Computed values

Task: estimate the PBEsol result for a two-dimensional crystal of VCrCl6 (+0.5% uniaxial strain in its plane, at right angles to a shortest lattice vector).
Answer: magnetization M 0.62 μB per atom

Task: estimate the PBE result for NiPd (R-3m).
Answer: magnetization M 0.52 μB per atom